Computed values

| formula | space group | system | method | remark | total spin magnetic moment of the cell [Bohr magnetons] | maximum spin magnetic moment on a single atom [Bohr magnetons] |
|---|---|---|---|---|---|---|
| trigonal Ga6P5As | P3m1 | H_i⁰ center, 48-atom cell | DFT-PBE | doubtful | 0.495 | 0.068 |
| hexagonal Mg2Pd3O8 | P63mc | V_Mg⁰ center (6-fold site), 26-atom cell | SCAN | doubtful: the moment doesn't fit the electron count, so bands are partly filled on this k-mesh | 0.743 | 0.135 |
| B1 lead selenide | - | Bi_Pb center, 12.5% Bi | LAK | doubtful | 0.312 | 0.167 |
| cristobalite-like boron phosphate | - | Ge_B center, 1 in 5 | DFT-r2SCAN | - | 1 | 0.318 |
| CdZnO2 | Cm | Mn substituting for Zn, under +3% of biaxial strain in the (10-10) plane (on the ordered crystal's own axes), 11.1% Mn | DFT-PBE | doubtful: the moment doesn't fit the electron count, so bands are partly filled on this k-mesh | 4.778 | 3.631 |
| α-silicon nitride | - | O_N center (site 2 of 4), 1 in 16 | revPBE | doubtful | 0.391 | 0.056 |
| Li4NI | R-3m | neutral H interstitial, 24-atom cell | DFT-PBE | doubtful: the moment doesn't fit the electron count, so bands are partly filled on this k-mesh | 0.704 | 0.022 |
| 2H-MoS2 | P63/mmc | Fe substituting for Mo, 1 in 8 | DFT-PBE | - | 2.001 | 1.769 |